compound  case  theory  remark  log10 of the net rate per site in s⁻¹, ignoring competing reactions (150 °C)  log10 of the net rate per site in s⁻¹, ignoring competing reactions (250 °C)  log10 of the net rate per site in s⁻¹, ignoring competing reactions (350 °C)  log10 of the net rate per site in s⁻¹, ignoring competing reactions (450 °C)
amorphous SiO2 with 4.1 OH per 100 Å² of surface  reaction O-H* + hexyne → O-(hexyne·H)* (hexyne = 3-hexyne), A = 1.45 nm², P = 10 Pa  transition-state theory on ωB97M-V//r2SCAN+rVV10  r2SCAN+rVV10 missed its lab check on sticking probabilities; one patch of a glass that a learned potential made; the slab has a lower form  -12.7  -10.6  -9.1  -8.0